Computed values

crystal & space group & case & theory & remark & ionisation energy [eV] \\
\hline
GeSi2 & P3m1 & (11-20) surface, 3.9 Å film, hydrogen-capped & HSE03 & - & 5.4 \\
tetragonal strontium carbide(110) & I4/mmm, no. 139 & d$_{slab}$ = 5.8 Å & r2SCAN+D3(BJ) & - & 4.8 \\
ordered Sn$_{0.5}$Ge$_{0.5}$SSe & Pm, no. 6 & 2D sheet, layer number N = 1 & HSE06@PBE & doubtful & 6.6 \\
zinc telluride & - & slab model of the (10-10) surface, thickness ~7 Å, S replacing the outermost Te atoms & GGA-PBE & - & 5.9 \\